First-principles data

Compound & Space group & System & Theory & Remark & Result \\
\hline
AlCrMnO$_4$ spinel & Imma & Cr$_{Al}^{0}$ center, 28-atom host supercell & r2SCAN meta-GGA & - & mean outward shift of the defect site's first shell of neighbours 0.064 Å; largest shift of a host atom 0.078 Å \\
CoFe$_2$Ni$_2$Pt$_5$ & P2/m & V$_{Pt}^{0}$ center (next to 6 Fe, 2 Ni and 4 Pt), 40-atom host supercell & DFT (PBEsol) & - & mean outward shift of the defect site's first shell of neighbours -0.052 Å; largest shift of a host atom 0.092 Å \\
Ba$_2$Ca$_4$Sr$_3$ & C2/m & V$_{Sr}^{0}$ center (next to 3 Ba, 7 Ca and 2 Sr), 36-atom host supercell & r2SCAN meta-GGA & - & mean outward shift of the defect site's first shell of neighbours -0.037 Å; largest shift of a host atom 0.267 Å \\
AuIn$_2$Ti & P4/mmm & In$_{Au}^{0}$ center, 32-atom host supercell & r2SCAN meta-GGA & - & mean outward shift of the defect site's first shell of neighbours 0.027 Å; largest shift of a host atom 0.083 Å \\
Ti5NbC2N4 & P3m1 & neutral C vacancy (site 1 of 2), 48-atom cell & r2SCAN meta-GGA & - & mean outward shift of the defect site's first shell of neighbours 0.082 Å \\
CrSe$_4$Te$_2$W$_2$ & P3m1 & V$_{Se}^{0}$ center (site 3 of 4), 36-atom host supercell & r2SCAN+rVV10 & doubtful & mean outward shift of the defect site's first shell of neighbours -0.089 Å; largest shift of a host atom 0.342 Å \\
Ca$_3$N & P6$_3$/mcm & V$_{N}^{0}$ center, 24-atom host supercell & r2SCAN meta-GGA & - & mean outward shift of the defect site's first shell of neighbours 0.192 Å; largest shift of a host atom 0.193 Å \\
CrAlF6 & P-31c & neutral F vacancy, 48-atom cell & r2SCAN meta-GGA & - & mean outward shift of the defect site's first shell of neighbours 0.112 Å; largest shift of a host atom 0.245 Å \\